Within PBEsol, V on Ru's site at the prismatic ⟨a⟩ edge dislocation in Ru (P63/mmc) (Burgers vector 1/3⟨11-20⟩, line along [0001], glide plane (1-100), one defect per 8.5 Å of line) is found to have a d_NN(V) in the bulk of 2.62 Å and a Löwdin atomic charge on V (bulk) of 0.35 e.